Calculated properties

1. tetragonal Cr1 Ga1 Mg1 O4 (space group P4_122, No. 91): r2SCAN+U conduction-band effective mass parallel to the ab plane 0.65 m0, electron mass parallel to the c-axis 0.73 m0
2. monoclinic Co2 Ir1 Ni1 Se8 (space group P2/m, No. 10): r²SCAN (ρλ)_max (worst transport axis) 70.5 ×10⁻¹⁶ Ω m², transport spin polarization 66 %
3. Rb3TiOF5 (space group I4mm): r²SCAN ab-plane hole mass 19 m0, c-axis hole mass m_h,c 6.9 m0
4. monoclinic Ge1 Li2 Se4 U1 (space group P2/m, No. 10): r²SCAN electron effective mass along the b axis 3.2 m0, electron mass 2° off the a-axis 4.7 m0
5. rhombohedral Ac1 Ga2 O6 Sc1 (space group R-3, No. 148): r²SCAN average QTAIM atomic volume of Sc 8.3 Å3, average QTAIM atomic volume of Ga 7.4 Å3, average QTAIM atomic volume of Ac 24.9 Å3, average QTAIM atomic volume of O 15.3 Å3
6. tetragonal Al2 Rh2 Sr1 (space group P4/nmm, No. 129): r²SCAN unscreened Drude plasma frequency ħω_p 3.54 eV, minimum unscreened ħω_p over polarizations 2.30 eV, lowest plasmon energy 13.70 eV, negative of the ratio of the real to the imaginary part of the permittivity at 633 nm 0.42, α_s (opaque sample) 37 %, daylight transmittance of a 10 nm film 27 %
7. monoclinic Bi1 Sb2 Se1 Y4 (space group P2/m, No. 10): r2SCAN+rVV10 incompressibility 68 GPa
8. triclinic KMg2(HPO4)(PO4)·15H2O (space group P1, No. 1): r2SCAN+rVV10 atomic volume 8.4 Å3/atom
9. monoclinic La2SiO5: r²SCAN C11 167 GPa, C12 66.8 GPa, C13 68.9 GPa, C22 161 GPa, C23 62.6 GPa, C33 141 GPa
10. monoclinic Ca1 O9 Sr3 Ta2 (space group P2_1/c, No. 14): r2SCAN shifted to the HSE06 gap direct optical absorption onset E_onset at 1 μm⁻¹ 5.59 eV, computed absorption edge offset above E_g 0.21 eV, direct optical absorption onset E_onset at 10 μm⁻¹ 5.79 eV, linear absorption coefficient (direct transitions, 589 nm) 0.00 per μm, ideal solar conversion efficiency of a 0.5 micron thick PV cell without phonon-assisted absorption 0.0 %
11. tetragonal Ag1 Hg1 I4 Li1 (space group I-4, No. 82): r2SCAN+rVV10 formation enthalpy -0.60 eV/atom
12. monoclinic Cl6 Pu1 Rb3 (space group P2_1/c, No. 14): r2SCAN+rVV10 shifted to the HSE06 gap direct optical absorption onset E_onset at 1 μm⁻¹ 6.13 eV, computed absorption edge offset above E_g 2.34 eV, direct optical absorption onset E_onset at 10 μm⁻¹ 6.38 eV, linear absorption coefficient (direct transitions, 589 nm) 0.00 per μm, ideal solar conversion efficiency of a 0.5 micron thick PV cell without phonon-assisted absorption 0.0 %